Simulation summary

HISS run on La3AlO (Pm-3m), +2.25% shear strain between [110] and [001] finished: calculated band gap = 0.00 eV
r²SCAN run on MgZnO2 (P63mc), at 6 GPa finished: calculated band gap = 2.34 eV; vs lab value: Mg0.5Zn0.5O (alloy): band gap = 4.5 eV (film)